Calculated properties

r²SCAN+rVV10 run on TiO2 in the rutile structure with In on 1 of the Ti sites and Cl on 1 of the O sites in 8 formula units, lowest arrangement found, stress-free, space group Cm, the ideal rutile cell's axes a ≤ b (remark: this method missed its lab check; the cell is polar, so this may be a frozen ferroelectric's response; undoped rutile TiO2 comes out much too soft) finished: soft-mode frequency (E ∥ a) = 21 1/cm, soft-mode frequency (E ∥ b) = 21 1/cm, c-axis soft-mode frequency = 142 1/cm, ratio of the soft-mode dielectric strength to the ionic permittivity along a = 0.82, proportion of the ionic dielectric response along b arising from the soft phonon = 0.80, relative contribution of the soft mode to the lattice dielectric constant along c = 0.15
RPBE//rev-vdW-DF2 run on reaction Mo((CH3)3CNH)N* → MoN* + (CH3)3CNH* on Mo/N-terminated β-Mo2N(001) (remark: this method puts whole depositions too far uphill) finished: reaction energy at infinite separation of the adsorbed species = 0.95 eV
RPBE//rev-vdW-DF2 run on HCOO adsorbed on the (110) face of molybdenum already covered with 2.3 cyclopentadienyl ligands per square nanometer, 1.75 nm² cell (remark: the same calculation in rev-vdW-DF2 missed its lab check on clean surfaces; the clean surface's cell may differ in width) finished: shift in adsorption energy vs. the clean surface (positive if weaker) = 0.18 eV
r²SCAN with HSE06 band edges run on IGZO (R3m), Be_In (remark: a charge may not be stable; the carriers may be the host's own; the host's gap may be too narrow; the carriers probably lie mostly on the host's atoms; this method missed its lab check) finished: charge-state transition level (3+/2+) referenced to the VBM = 0.18 eV, charge-state transition level (3+/2+) under the CBM = 2.85 eV
harmonic transition-state theory on optB88-vdW//rev-vdW-DF2 run on the reaction Al(CH3)2Cl2* + TaCl4* → Ta(CH3)Cl4* + Al(CH3)Cl2* on Al-terminated Al3Ta(110) (remark: the same calculation in rev-vdW-DF2 missed its lab check on barriers; the saddle is only one stage's, and another may be higher; DFT didn't follow the whole path; further bonds break past the saddle) finished: log10 of the site-normalized backward rate constant in s⁻¹ at unit coverages, 300 °C = -3.5
ωB97M-V//ωB97X-D3(BJ) run on gaseous SbO2Br, name: bromodioxoantimony (remark: not checked against measurements) finished: vertical ionization potential = 11.15 eV, adiabatic ionization potential = 10.64 eV, VEA = 2.10 eV, adiabatic electron affinity (AEA) = 3.49 eV
r²SCAN ΔSCF on r²SCAN+rVV10 geometries run on amorphous Si2N2O with 1.7 NH2, 3.4 OH and 3.4 NH per nm², surface O atom (bonded to 2 Si; 2.8 Å below the surface's top heavy atom; one of 5 alike) (remark: its lab check passed, but had no case like this; one small patch, and a learned potential made the glass; the surface is metastable, as it has a lower form) finished: O 1s core ionization energy (vacuum-level reference, calibrated using one measured peak) = 536.64 eV, O 1s chemical shift referenced to the substrate's own O 1s line = 0.29 eV, O 1s core-level shift excluding final-state screening, relative to the same line of the substrate = 0.04 eV, final-state contribution to the O 1s core-level shift relative to the substrate peak = 0.25 eV
transition-state theory on r²SCAN+rVV10 run on amorphous Al2O3 with 7.2 OH per nm², MoOF4 adsorbed on a full inhibitor layer of acetylacetone (enol) (bound by Hacac + OH* → C5H7O2* + H2O; 3.6 per nm²), less one molecule per cell,, 1.11 nm² cell (remark: not checked against measurements; one patch of a glass that a learned potential made; the slab has a lower form; with estimated vibrations) finished: activation energy for molecular desorption from the Arrhenius equation at 400 °C = 1.21 eV, log10 of the prefactor of molecular desorption in s⁻¹ at 400 °C = 18.0, decadic logarithm of the molecular desorption rate constant in s⁻¹ at 250 °C = 6.3, decadic logarithm of the molecular desorption rate constant in s⁻¹ at 400 °C = 9.0, decadic logarithm of the molecular desorption rate constant in s⁻¹ at 550 °C = 10.6
r²SCAN run on amorphous phase of In-Ga-Zn-O with 1:3:2 cation stoichiometry, O atom (bonded to 2 Ga and 1 Zn; 2.28 Å from the defect) at interstitial H (charge -1; as a hydroxyl; nearest metals Zn at 2.6 Å, In at 2.6 Å, In at 2.7 Å, Ga at 3.0 Å and Ga at 3.1 Å) (remark: not checked against measurements; a learned potential made the glass; metals trap two of the electrons, and in HSE06 such forms are almost never as stable as charge +1; without the cell's charged background, about 0.2 eV higher per unit of positive charge; with the core hole its sign may differ) finished: initial-state contribution to the O 1s binding energy shift from the average over O atoms in the defect-free film = 0.29 eV, initial-state ΔBE(O 1s) vs. the same atom without the defect = 0.19 eV
r²SCAN-D4//ωB97X-D3(BJ) run on dissociative attachment process e + IrCl2Br → Br + IrCl2⁻ in the gas phase (remark: not checked against measurements) finished: thermodynamic energy threshold E_thr at 0 K = -0.59 eV
LAK run on stack of monoclinic HfO2(001) between TaC(001) electrodes, interface 2 (remark: one small model of the interface; the same calculation in HSE06 failed its lab check on electron barriers) finished: hole injection barrier from the electrode Fermi level into the oxide valence band = 4.06 eV
rev-vdW-DF2 run on single Mo_Si defect 5.6 Å beneath the Si-terminated ZrSi2(021) surface, axes c < a < b, Mo relaxes off the site finished: signed vertical distance of Mo above the clean slab's top atoms = -5.92 angstrom, Mo off-centering distance = 0.83 angstrom, nearest Mo–Si separation = 2.67 angstrom, nearest Mo–Zr separation = 2.73 angstrom, Bader charge of the molybdenum atom = -0.15 e, maximum host-atom displacement Δr_max = 0.43 angstrom